DFT results

At the HSE06 level, the scandium indium aluminum nitride Sc3In2Al2N7 (space group R-3m, #166) (-2% biaxial strain in the (0001) plane) shows a strain normal to the (0001) plane of 0.802 %.

At the r2SCAN level, Al6PAs2Sb3 (space group P3m1, #156) (+0.75% biaxial strain in the (0001) plane) shows a strain normal to the (0001) plane of -0.318 %.

According to r2SCAN, ordered Al0.5Ga0.5N (space group R3m, #160) (-1.6% biaxial strain in the (0001) plane) has a strain normal to the (0001) plane of 0.635 %.

At the HSE06 level, ordered Cd0.5Zn0.5In2O4 (space group R3m, #160) (+0.8% biaxial strain in the (0001) plane) shows a strain normal to the (0001) plane of -0.741 %.

According to r2SCAN, the actinium potassium selenide AcKSe2 (space group R-3m, #166) (-3% biaxial strain in the (0001) plane) has a strain normal to the (0001) plane of 2.527 %.

According to r2SCAN, ilmenite-type NaNbO3 (+2% biaxial strain in the (0001) plane) has a strain normal to the (0001) plane of -1.191 %.

At the r²SCAN+D3(BJ) level, the hafnium titanium selenide Hf2TiSe6 (space group R-3, #148) (+3% biaxial strain in the (0001) plane) shows a strain normal to the (0001) plane of -1.479 %.

According to r2SCAN, ordered Sc0.25Al0.75N (space group P3m1, #156) (-1% biaxial strain in the (0001) plane) has a strain normal to the (0001) plane of 0.711 %.

According to r2SCAN, the barium lanthanum tantalum oxide Ba2LaTaO6 (space group R-3, #148) (-3% biaxial strain in the (0001) plane) has a strain normal to the (0001) plane of 4.173 %.

According to r2SCAN, NiAs-type PtSn (space group P63/mmc) (-1.5% biaxial strain in the (0001) plane) has a strain normal to the (0001) plane of 0.973 %.

According to r2SCAN, ordered Sc0.5In0.5N (space group R3m, #160) (-1% biaxial strain in the (0001) plane) has a strain normal to the (0001) plane of 0.752 %.

According to HSE06, ordered CdS0.25Se0.25Te0.5 (space group R3m, #160) (-0.5% biaxial strain in the (0001) plane) has a strain normal to the (0001) plane of 0.399 %.